Formula, Symmetry, System, Method, Remark, Result
Ca₆S₂OCl₆, "P3̄1m, no. 162", -, HSE06+D3, -, mh* (harmonic average over directions) 1.479 mₑ; formation energy referenced to the P3̄m1 phases of Ca₂SCl₂ and Ca₂OCl₂ 33.78 meV atom⁻¹
PtCs₂F₄Br₂, "I4/mmm, no. 139", -, PBEsol, -, mh* (harmonic average over directions) 1.616 mₑ
CdI2-type SiS₂, -, "freestanding sheet, N = 2 layers", PBEsol, -, mh* (harmonic average over directions) 0.327 mₑ
NaTePO5, P-1, -, r2SCAN-L, doubtful, mh* (harmonic average over directions) 1.275 mₑ
Cd5ZnS2Se4, P31m, -, PBEsol, -, mh* (harmonic average over directions) 0.223 mₑ; Hill-averaged shear modulus GH 17.30 GPa; Young's modulus E in the Hill approximation 47.13 GPa; elastic constant C11 81.46 GPa; elastic constant C12 48.10 GPa
ZnBi2O4, C2/m, -, r²SCAN, -, mh* (harmonic average over directions) 0.993 mₑ
SnZn₂Se₃S, "Cm, no. 8", -, r²SCAN, -, mh* (harmonic average over directions) 0.358 mₑ; optical transition energy (median) 5.394 eV; formation energy referenced to the P4̄2m phases of Zn₂SnSe₄ and Zn₂SnS₄ 3.578 meV atom⁻¹
CoCu₂Br₄, "I4̄2m, no. 121", -, r²SCAN, -, mh* (harmonic average over directions) 1.107 mₑ; largest single-site spin moment (m_max) 2.472 μ_B